First-principles data

r²SCAN with HSE06 band edges run on KNa₂P₃O₉ (space group P1̄), vacant K site (Va_K), under the most favorable growth conditions for the defect (remark: further charges may be stable) finished: formation energy with Fermi level in mid gap = -0.58 eV
r²SCAN with HSE06 band edges run on In(SeO3)(OH) (space group P-1), H vacancy, site 2i at 0.16 0.24 0.39, in the growth that favours it most finished: formation energy with Fermi level in mid gap = 1.30 eV